Computed values

crystal & space group & case & functional & result \\
\hline
Nb6FeAl2 & P-62m & - & r²SCAN & formation enthalpy -0.14 eV per atom \\
CoBPO4(OH)2 & P3121 & - & r²SCAN+U shifted to the HSE06 gap & photon energy at which the direct absorption coefficient reaches 1 μm⁻¹ 5.15 eV; computed blueshift of the absorption onset from the bandgap 0.08 eV; photon energy at which the direct absorption coefficient reaches 10 μm⁻¹ 7.77 eV; direct optical absorption coefficient α at λ = 589 nm 0.00 per μm; ideal PCE at 0.5 μm absorber thickness (direct transitions only) 0.0 % \\
C$_3$H$_5$ClN$_2$O & P2$_1$/c & - & r²SCAN+rVV10 & formation enthalpy -0.24 eV per atom \\
Zr$_2$TiAgC & P4/mmm & - & r²SCAN & free-carrier plasma energy without interband screening 3.35 eV; lowest unscreened intraband plasma energy over electric-field directions 3.08 eV; lowest plasmon frequency 9.84 eV; solar absorptivity of the opaque material 51 %; daylight transmittance of a 10 nm film 24 %; hyperbolic window width 0.00 eV \\
C$_{19}$H$_{24}$N$_4$O$_3$ & P1 & - & r²SCAN+SOC & hole-band spin splitting 1 meV; spin splitting of the conduction band 0.00 meV \\
C$_{29}$H$_{33}$BNO$_2$P & P1 & - & r²SCAN+rVV10 & number of electrons in occupied 3p states per P atom 2.3; occupied P 3p band center relative to the valence band maximum -4.91 eV; number of electrons in occupied 2p states per O atom 4.4; occupied O 2p band center relative to the valence band maximum -4.25 eV; number of electrons in occupied 2p states per N atom 3.6; occupied N 2p band center relative to the valence band maximum -3.90 eV \\
MgAm$_2$(BO$_3$)$_2$ & C2/m & - & r²SCAN & conduction-band density-of-states effective mass 0.64 m_0; conduction band effective density of states N$_c$ at 300 K 1.3e+19 cm^-3; energy separation to the next conduction band of the same spin 0.26 eV; separation between the spin-up and spin-down conduction band minima 0.43 eV; m$_h$ 3.5 m_0; m*$_{DOS}$,h 4.3 m_0 \\
RaSr3Cl8 & I4/mmm & - & r²SCAN+rVV10 shifted to the HSE06 gap & photon energy at which the direct absorption coefficient reaches 1 μm⁻¹ 6.79 eV; computed blueshift of the absorption onset from the bandgap 0.29 eV; photon energy at which the direct absorption coefficient reaches 10 μm⁻¹ 7.39 eV; direct optical absorption coefficient α at λ = 589 nm 0.00 per μm; ideal PCE at 0.5 μm absorber thickness (direct transitions only) 0.0 % \\
Y$_2$RuGe & P2$_1$/m & - & r²SCAN & interband contribution to ε$_2$ at 3 eV 13; interband contribution to ε$_2$ at 5 eV 7.4 \\
Nb$_{12}$IrSn$_3$ & Pmmm & - & r²SCAN & number of electrons in occupied 4d states per Nb atom 4.3; occupied Nb 4d band center relative to the Fermi level -2.02 eV; number of electrons in occupied 5d states per Ir atom 7.7; occupied Ir 5d band center relative to the Fermi level -3.49 eV; number of electrons in occupied 5s states per Sn atom 1.2; occupied Sn 5s band center relative to the Fermi level -8.51 eV \\
Y$_3$Rh$_9$In$_3$Si$_2$ & P-62m & - & r²SCAN & R(450 nm) 49 %; R(550 nm) 54 %; R(633 nm) 58 %; R(650 nm) 58 % \\
Zr$_2$Mn$_3$Ni & R-3m & - & r²SCAN & number of electrons in occupied 4d states per Zr atom 3.2; occupied Zr 4d band center relative to the Fermi level -2.00 eV; number of electrons in occupied 3d states per Mn atom 5.7; occupied Mn 3d band center relative to the Fermi level -2.41 eV; number of electrons in occupied 3d states per Ni atom 8.8; occupied Ni 3d band center relative to the Fermi level -2.30 eV \\
La$_2$ZrTiIr$_2$ & Ibam & - & r²SCAN & ε′(633 nm) 1.3; imaginary part of the dielectric function at 633 nm 16 \\
CaRhAsO6 & P-31c & - & r²SCAN & electric field gradient V$_{zz}$ at As 2.32 ×10²¹ V/m²; As quadrupolar asymmetry parameter η$_Q$ 0.00; size of the As NMR quadrupolar coupling C$_Q$ 17.4 MHz; position of the highest-frequency peak in the arsenic NQR spectrum 8.71 MHz; electric field gradient V$_{zz}$ at O -7.93 ×10²¹ V/m²; O quadrupolar asymmetry parameter η$_Q$ 0.95 \\
Zr$_3$GaCN & P-3m1 & - & r²SCAN & R(450 nm) 50 %; R(550 nm) 55 %; R(633 nm) 53 %; R(650 nm) 53 % \\
Y$_5$InSi$_2$ & I4/mcm & - & r²SCAN & shear modulus μ 41.8 GPa; Young's modulus 102 GPa; Poisson's ratio σ 0.22; ρ$_{calc}$ 4.87 g/cm³; bulk modulus B 60.4 GPa; Ranganathan–Ostoja-Starzewski anisotropy index 0.42 \\
Ba$_2$TmSbO$_6$ & Fm-3m & - & r²SCAN & average net Bader charge per Ba atom 1.58 e; average net Bader charge per Tm atom 2.19 e; average net Bader charge per Sb atom 3.05 e; average net Bader charge per O atom -1.40 e \\
Ga2ThBr6 & Pnnm & - & r²SCAN+rVV10 & conduction-band density-of-states effective mass 22 m_0; conduction band effective density of states N$_c$ at 300 K 2.6e+21 cm^-3; energy separation to the next conduction band 0.00 eV; m$_h$ 0.69 m_0; m*$_{DOS}$,h 0.73 m_0; valence band effective density of states N$_v$ at 300 K 1.6e+19 cm^-3 \\
Y$_2$MgCu$_3$Ga$_4$ & P-4m2 & - & r²SCAN & perceptual lightness L* 78; a* -1; b* 7; C*$_{ab}$ 7 \\
Au4Be3 & I4/mmm & - & r²SCAN & free-carrier plasma energy without interband screening 7.11 eV; lowest unscreened intraband plasma energy over electric-field directions 4.61 eV; LSPR quality factor −ε′/ε″ (λ = 633 nm) 0.75; solar absorptivity of the opaque material 26 %; daylight transmittance of a 10 nm film 26 %; hyperbolic window width 0.00 eV \\
Y2RhCu2 & C2/m & - & r²SCAN & C46 1.7 GPa \\
ScV$_2$Ni$_9$ & P4/mmm & - & r²SCAN+SOC & V orbital moment for magnetization along the c axis -0.010 μB; local orbital moment on V for spin quantisation along the a axis -0.007 μB \\
BiCrO$_4$ & Fddd & - & r²SCAN+U & Bi-6s N(E$_F$) per eV per Bi atom 0.003; Bi-6p N(E$_F$) per eV per Bi atom 0.022; Cr-3d N(E$_F$) per eV per Cr atom 0.31; O-2p N(E$_F$) per eV per O atom 0.059 \\
TaRuPt$_2$ & P4/mmm & - & r²SCAN & average Bader volume of Ta 11.9 Å3; average Bader volume of Ru 14.7 Å3; average Bader volume of Pt 16.9 Å3 \\
CaPd$_4$In & F-43m & - & r²SCAN & D(E$_F$) 0.44 per eV per atom \\
NaMgBeF$_5$ & C2/c & - & r²SCAN & effective mass of holes in the [10−1] direction 8.7 m_0; hole effective mass at 6° from [101] 17 m_0; hole eff. mass (b direction) 50 m_0 \\
Y$_3$Rh$_2$IrIn$_3$ & P-62m & - & r²SCAN & C11 153 GPa; C12 95.7 GPa; C13 91.1 GPa; C33 133 GPa; C44 45.6 GPa \\
Y$_3$Se$_2$S$_2$ & C2/m & - & r²SCAN+rVV10 & bulk modulus B 56 GPa \\
Rb4GeS4 & P42/nmc & - & HSE & computed E$_{gap}$ 3.60 eV \\
Sc$_3$AgO & Cmcm & - & r²SCAN & d$_{NN}$(Sc–O) 2.25 Å; d$_{NN}$(Sc–Ag) 2.84 Å \\
Ba$_4$Se$_3$Cl & I4/mmm & - & r²SCAN+rVV10 & computed E$_{gap}$ 0.00 eV \\
Ni$_2$AuSn & Pmmn & recoil-free γ-ray resonance absorption by tin-119 & r²SCAN & isomer shift (IS) at the Sn site relative to CaSnO$_3$ or SnO$_2$ 1.42 mm/s; quadrupole splitting ΔE$_Q$ of Sn -0.12 mm/s; electric field gradient V$_{zz}$ at Sn 1.37 ×10²¹ V/m²; Sn quadrupolar asymmetry parameter η$_Q$ 0.40 \\